1. CaNp(PO₄)₂ (C2, monoclinic): HSE06 theoretical electronic band gap 3.52 eV
2. HoCuSi (P6₃/mmc, hexagonal): r²SCAN (remark: 4f levels left out) theoretical electronic band gap 0.00 eV
3. Ba₄IrBr₄ (C2/m, monoclinic): r2SCAN+rVV10 theoretical electronic band gap 0.00 eV
4. TeS (P2₁2₁2₁, orthorhombic): r2SCAN+rVV10 theoretical electronic band gap 1.04 eV
5. KYSiS₄ (P2₁, monoclinic): HSE06 theoretical electronic band gap 3.87 eV
6. Ba₆Ga₃O (P2₁, monoclinic): HSE06 theoretical electronic band gap 0.00 eV
7. K₃LiSiO₄ (P2₁/c, monoclinic): HSE06 theoretical electronic band gap 5.53 eV
8. Ce5AmN6 (C2/m): HSE06 theoretical electronic band gap 0.00 eV
9. W2NI8 (P-1): HSE06 theoretical electronic band gap 0.46 eV
10. YPu₄O₁₀ (I4/m, tetragonal): r²SCAN theoretical electronic band gap 0.00 eV
11. CaNiPuS₃ (Cmcm, orthorhombic): HSE06 theoretical electronic band gap 1.15 eV
12. Mn3Sb5O9I3 (P-1): HSE06 theoretical electronic band gap 3.20 eV
13. GaSb (R-3m): HSE06 theoretical electronic band gap 0.52 eV; vs lab value: GaSb (phase not stated): band gap = 0.7 eV (300 K, bulk)
14. Bi₂Se₃ (R-3c, rhombohedral): HSE06 theoretical electronic band gap 1.02 eV; vs lab value: Bi2Se3 (phase not stated): band gap = 0.3 eV (direct)
15. MgFe₂(PO₄)₂ (P1, triclinic): HSE06 theoretical electronic band gap 3.39 eV
16. C₂₄H₃₈N₆O₄P₂PdS₄ (P-1, triclinic): r2SCAN+rVV10 theoretical electronic band gap 2.33 eV